| Formula | System | Functional | Remark | Result |
|---|---|---|---|---|
| amorphous InZnO_x (In/Zn = 5/1) | In atom (bonded to 6 O; 3.96 Å from the defect) at an O vacancy holding one H (charge -1; as H on metal; the missing O was bonded to 3 In; nearest metals In at 1.7 Å, In at 2.0 Å, In at 2.3 Å, In at 2.9 Å and Zn at 3.4 Å) | HSE06 on r2SCAN geometries | such values missed their lab check, which had only other elements; a learned potential made the glass; the structure isn't a minimum in HSE06; it may ionize in a larger cell; metals trap two of the electrons, and in HSE06 such forms are almost never as stable as charge +1 | nuclear quadrupole interaction constant C_Q(¹¹⁵In) -244 MHz |
| amorphous multicomponent oxide with In, Ga and Zn cations in a mole ratio of 1:2:1 | In atom (bonded to 5 O at 2.02 to 2.35 Å), defect-free, quenched sample 6 | LAK on r2SCAN geometries | such values missed their lab check, which had only other elements; a learned potential made the glass | nuclear quadrupole interaction constant C_Q(¹¹⁵In) 170 MHz |
| amorphous InGaO_x (In/Ga = 2/1) | In atom (with a share of the trapped electrons; neighbours O at 2.07, 2.16, 2.33 and 2.63 Å; nearest metal In at 2.94 Å; 2.13 Å from the defect) at interstitial H (charge -1; as a hydroxyl; nearest metals In at 2.1 Å, In at 2.4 Å, In at 2.4 Å, In at 2.7 Å and In at 2.8 Å) | HSE06 on r2SCAN geometries | such values missed their lab check, which had only other elements; a learned potential made the glass; the structure isn't a minimum in HSE06; it may ionize in a larger cell; metals trap two of the electrons, and in HSE06 such forms are almost never as stable as charge +1; the sign means little, as η is near 1 | nuclear quadrupole interaction constant C_Q(¹¹⁵In) 325 MHz; asymmetry ηQ of the quadrupole coupling tensor 0.90 |
| amorphous-phase In2O3 | In atom (bonded to 6 O; 2.44 Å from the defect) at interstitial H (charge -1; as a hydroxyl; nearest metals In at 2.4 Å, In at 2.5 Å, In at 2.7 Å, In at 2.9 Å and In at 2.9 Å) | r2SCAN | such values missed their lab check, which had only other elements; a learned potential made the glass; it may ionize in a larger cell; metals trap two of the electrons, and in HSE06 such forms are almost never as stable as charge +1; includes a lasting rearrangement of the glass | nuclear quadrupole interaction constant C_Q(¹¹⁵In) 145 MHz; asymmetry ηQ of the quadrupole coupling tensor 0.88 |
| amorphous multicomponent oxide with In, Ga and Zn cations in a mole ratio of 3:1:1 | In atom (bonded to 5 O; 3.70 Å from the defect) at an O vacancy holding one H (charge -1; as H on metal; the missing O was bonded to 2 In and 2 Zn; nearest metals Zn at 1.9 Å, In at 2.2 Å, In at 2.3 Å, Zn at 2.3 Å and Zn at 3.0 Å) | HSE06 on r2SCAN geometries | such values missed their lab check, which had only other elements; a learned potential made the glass; it may ionize in a larger cell; metals trap two of the electrons, and in HSE06 such forms are almost never as stable as charge +1 | nuclear quadrupole interaction constant C_Q(¹¹⁵In) 251 MHz |
| amorphous In-Zn oxide (In:Zn = 1:3) | In atom (bonded to 5 O; to 6 O without the defect; 2.51 Å from the defect) at an O vacancy (charge +2; the missing O was bonded to 2 In and 2 Zn; nearest metals Zn at 2.1 Å, Zn at 2.5 Å, In at 2.5 Å, Zn at 2.9 Å and In at 2.9 Å) | r2SCAN | such values missed their lab check, which had only other elements; a learned potential made the glass; includes a lasting rearrangement of the glass | nuclear quadrupole interaction constant C_Q(¹¹⁵In) -220 MHz; asymmetry ηQ of the quadrupole coupling tensor 0.89 |
| amorphous multicomponent oxide with In, Ga and Zn cations in a mole ratio of 2:1:3 | In atom (bonded to 6 O; 3.79 Å from the defect) at an O vacancy holding one H (charge -1; as H on metal; the missing O was bonded to 1 In, 1 Ga and 1 Zn; nearest metals Zn at 1.7 Å, Ga at 1.7 Å, In at 2.3 Å, In at 2.8 Å and Zn at 3.2 Å) | LAK on r2SCAN geometries | such values missed their lab check, which had only other elements; a learned potential made the glass; it may ionize in a larger cell; metals trap two of the electrons, and in HSE06 such forms are almost never as stable as charge +1; the sign means little, as η is near 1 | nuclear quadrupole interaction constant C_Q(¹¹⁵In) 212 MHz |
| amorphous multicomponent oxide with In, Ga and Zn cations in a mole ratio of 3:2:1 | In atom (bonded to 5 O at 2.06 to 2.27 Å), defect-free, quenched sample 3 | r2SCAN with semicore states | such values missed their lab check, which had only other elements; a learned potential made the glass | nuclear quadrupole interaction constant C_Q(¹¹⁵In) -298 MHz |
| amorphous InZnO_x (In/Zn = 2/1) | In atom (with a share of the trapped electrons; neighbours O at 2.05, 2.17, 2.19 and 2.40 Å; nearest metal In at 2.94 Å; 1.55 Å from the defect) at an O vacancy (charge 0; the missing O was bonded to 2 In and 1 Zn; nearest metals In at 1.5 Å, In at 1.9 Å, Zn at 2.1 Å, Zn at 3.6 Å and In at 3.6 Å) | HSE06 on r2SCAN geometries | such values missed their lab check, which had only other elements; a learned potential made the glass; includes a lasting rearrangement of the glass | nuclear quadrupole interaction constant C_Q(¹¹⁵In) -235 MHz; asymmetry ηQ of the quadrupole coupling tensor 0.20 |
| amorphous multicomponent oxide with In, Ga and Zn cations in a mole ratio of 10:1:1 | In atom (bonded to 5 O and 1 H; to 6 O without the defect; 1.87 Å from the defect) at an O vacancy holding two H (charge 0; as two H on metals; the missing O was bonded to 2 In and 1 Ga; nearest metals In at 1.8 Å, In at 2.1 Å, Ga at 2.9 Å, In at 3.2 Å and In at 3.5 Å) | r2SCAN | such values missed their lab check, which had only other elements; a learned potential made the glass | nuclear quadrupole interaction constant C_Q(¹¹⁵In) 181 MHz; asymmetry ηQ of the quadrupole coupling tensor 0.81 |
| InGaZnO4 (amorphous, quench rate = 3 K/ps) | In atom (bonded to 5 O; to 6 O without the defect; 2.00 Å from the defect) at an O vacancy (charge +2; the missing O was bonded to 2 In and 1 Ga; nearest metals In at 2.0 Å, Ga at 2.1 Å, Ga at 2.5 Å, In at 2.7 Å and Ga at 3.3 Å) | HSE06 on r2SCAN geometries | such values missed their lab check, which had only other elements; a learned potential made the glass | nuclear quadrupole interaction constant C_Q(¹¹⁵In) 342 MHz |
| amorphous InGaO_x (In/Ga = 1/1) | In atom (bonded to 6 O; 3.92 Å from the defect) at interstitial H (charge -1; as H on metal; nearest metals Ga at 1.5 Å, Ga at 1.7 Å, Ga at 2.9 Å, In at 3.0 Å and In at 3.3 Å) | LAK on r2SCAN geometries | such values missed their lab check, which had only other elements; a learned potential made the glass; usually not the lowest form at this charge | nuclear quadrupole interaction constant C_Q(¹¹⁵In) 154 MHz |
| amorphous InGaO_x (In/Ga = 1/2) | In atom (bonded to 6 O; 2.78 Å from the defect) at interstitial H (charge +1; as a hydroxyl; nearest metals Ga at 2.3 Å, Ga at 2.4 Å, In at 2.8 Å, Ga at 3.0 Å and Ga at 3.0 Å) | HSE06 on r2SCAN geometries | such values missed their lab check, which had only other elements; a learned potential made the glass | nuclear quadrupole interaction constant C_Q(¹¹⁵In) 236 MHz |
| amorphous multicomponent oxide with In, Ga and Zn cations in a mole ratio of 4:1:1 | In atom (bonded to 6 O; 2.60 Å from the defect) at interstitial H (charge +1; as a hydroxyl; nearest metals In at 2.5 Å, In at 2.6 Å, In at 2.6 Å, In at 2.7 Å and Ga at 2.8 Å) | r2SCAN | such values missed their lab check, which had only other elements; a learned potential made the glass | nuclear quadrupole interaction constant C_Q(¹¹⁵In) -70 MHz; asymmetry ηQ of the quadrupole coupling tensor 0.47 |
| amorphous multicomponent oxide with In, Ga and Zn cations in a mole ratio of 2:1:2 | In atom (bonded to 6 O at 2.14 to 2.41 Å), defect-free, quenched sample 6 | r2SCAN with semicore states | such values missed their lab check, which had only other elements; a learned potential made the glass | nuclear quadrupole interaction constant C_Q(¹¹⁵In) -161 MHz |
| amorphous In-Ga oxide (In:Ga = 3:1) | In atom (bonded to 6 O; 3.59 Å from the defect) at an O vacancy with one H 2.3 Å away (charge -1; as H on metal; the missing O was bonded to 4 In; the metals nearest to the vacant site are Ga at 1.6 Å, In at 2.2 Å, In at 2.3 Å, In at 2.6 Å and In at 3.7 Å) | r2SCAN | such values missed their lab check, which had only other elements; a learned potential made the glass; it may ionize in a larger cell; metals trap two of the electrons, and in HSE06 such forms are almost never as stable as charge +1 | nuclear quadrupole interaction constant C_Q(¹¹⁵In) 271 MHz; asymmetry ηQ of the quadrupole coupling tensor 0.48 |
| amorphous In-Zn oxide (In:Zn = 1:2) | In atom (bonded to 6 O; 2.58 Å from the defect) at interstitial H (charge +1; as a hydroxyl; nearest metals Zn at 2.2 Å, Zn at 2.5 Å, In at 2.6 Å, In at 2.6 Å and In at 2.8 Å) | LAK on r2SCAN geometries | such values missed their lab check, which had only other elements; a learned potential made the glass | nuclear quadrupole interaction constant C_Q(¹¹⁵In) -64 MHz |
| amorphous In-Ga-Zn oxide (In:Ga:Zn = 3:1:2) | In atom (bonded to 5 O; 3.68 Å from the defect) at an O vacancy (charge +2; the missing O was bonded to 2 In, 1 Ga and 1 Zn; nearest metals In at 2.0 Å, Ga at 2.1 Å, In at 2.6 Å, Zn at 2.8 Å and Zn at 3.2 Å) | LAK on r2SCAN geometries | such values missed their lab check, which had only other elements; a learned potential made the glass; includes a lasting rearrangement of the glass | nuclear quadrupole interaction constant C_Q(¹¹⁵In) 193 MHz |
| amorphous multicomponent oxide with In, Ga and Zn cations in a mole ratio of 2:1:1 | In atom (with a share of the trapped electrons; neighbours O at 2.06, 2.16 and 2.19 Å; nearest metal Ga at 2.66 Å; 1.88 Å from the defect) at an O vacancy holding one H (charge -1; as H on metal; the missing O was bonded to 1 In, 1 Ga and 1 Zn; nearest metals Ga at 1.5 Å, In at 1.9 Å, Zn at 2.4 Å, Ga at 3.4 Å and Ga at 3.6 Å) | HSE06 on r2SCAN geometries | such values missed their lab check, which had only other elements; a learned potential made the glass; it may ionize in a larger cell; metals trap two of the electrons, and in HSE06 such forms are almost never as stable as charge +1 | nuclear quadrupole interaction constant C_Q(¹¹⁵In) -285 MHz; asymmetry ηQ of the quadrupole coupling tensor 0.34 |
| amorphous In-Ga-Zn oxide (In:Ga:Zn = 2:3:1) | In atom (neighbours O at 2.05, 2.06, 2.14, 2.24, 2.48 and 2.55 Å; nearest metal Ga at 3.05 Å; 2.73 Å from the defect) at interstitial H (charge +1; as a hydroxyl; nearest metals Zn at 2.3 Å, Ga at 2.6 Å, In at 2.6 Å, In at 2.7 Å and Ga at 2.9 Å) | r2SCAN | such values missed their lab check, which had only other elements; a learned potential made the glass | nuclear quadrupole interaction constant C_Q(¹¹⁵In) 179 MHz; asymmetry ηQ of the quadrupole coupling tensor 0.66 |